PBEsol gives the neutral C interstitial (C_i) in tetragonal Al10Cu4Ru in I4/mmm, tetragonal (supercell size: 30 atoms, reference: pure elements) (remark: doubtful: a reported test of magnetic order or of stability may not show what is said of it) an E_form of 1.41 eV.